{"formula": "chromium antimonate", "sg": "Cmmm, #65", "xc": "HSE06", "calculated minimum vertical gap between the valence and conduction bands [eV]": 3.07, "calculated band gap in the presence of spin-orbit coupling [eV]": 2.98}
{"formula": "K2CeO3", "sg": "C2/m", "xc": "HSE06", "calculated minimum vertical gap between the valence and conduction bands [eV]": 4.21, "calculated band gap in the presence of spin-orbit coupling [eV]": 4.13}
{"formula": "Ba3CaNp2O9", "sg": "C2/m, #12", "xc": "HSE06", "calculated minimum vertical gap between the valence and conduction bands [eV]": 3.11}
{"formula": "LaCuO3", "sg": "Pnma, #62", "xc": "HSE06", "calculated minimum vertical gap between the valence and conduction bands [eV]": 2.21}
{"formula": "LiNd2HO3", "sg": "Immm, #71", "xc": "HSE06", "remark": "4f levels left out", "calculated minimum vertical gap between the valence and conduction bands [eV]": 4.15}
{"formula": "Rb2LiInP2", "sg": "Ibam, #72", "xc": "r2SCAN+rVV10", "calculated minimum vertical gap between the valence and conduction bands [eV]": 1.71}
{"formula": "MnMo2F12", "sg": "P-1, #2", "xc": "HSE06", "calculated minimum vertical gap between the valence and conduction bands [eV]": 2.34}
{"formula": "K3InPu2S6", "sg": "C2/m, #12", "xc": "r2SCAN+rVV10", "calculated minimum vertical gap between the valence and conduction bands [eV]": 0.89, "calculated band gap in the presence of spin-orbit coupling [eV]": 0.65}
{"formula": "BaCaSnSb2", "sg": "Cmc21", "xc": "HSE06", "calculated minimum vertical gap between the valence and conduction bands [eV]": 0.33, "calculated band gap in the presence of spin-orbit coupling [eV]": 0.15, "calculated smallest same-k valence-to-conduction gap with SOC [eV]": 0.15}
{"formula": "YSc2IO8", "sg": "Cmmm", "xc": "HSE06", "calculated minimum vertical gap between the valence and conduction bands [eV]": 3.40, "calculated band gap in the presence of spin-orbit coupling [eV]": 3.29, "calculated smallest same-k valence-to-conduction gap with SOC [eV]": 3.41}
{"formula": "CH2O2·HF", "sg": "Pnma", "xc": "HSE06", "calculated minimum vertical gap between the valence and conduction bands [eV]": 7.65, "calculated band gap in the presence of spin-orbit coupling [eV]": 7.53}
{"formula": "Fr2LiCeCl6", "sg": "Fm-3m, #225", "xc": "HSE06", "calculated minimum vertical gap between the valence and conduction bands [eV]": 4.84}
{"formula": "RaHBr", "sg": "P4/nmm", "xc": "HSE06", "calculated minimum vertical gap between the valence and conduction bands [eV]": 4.35, "calculated band gap in the presence of spin-orbit coupling [eV]": 4.31, "calculated smallest same-k valence-to-conduction gap with SOC [eV]": 4.31}
{"formula": "CrMoO4F", "sg": "P4/nmm", "xc": "HSE06", "calculated minimum vertical gap between the valence and conduction bands [eV]": 3.96}
{"formula": "Ag5Cr2F12", "sg": "C2/m, #12", "xc": "HSE06", "calculated minimum vertical gap between the valence and conduction bands [eV]": 1.98}
{"formula": "SrLa3VO8", "sg": "Cmcm", "xc": "HSE06", "calculated minimum vertical gap between the valence and conduction bands [eV]": 4.06, "calculated band gap in the presence of spin-orbit coupling [eV]": 4.05}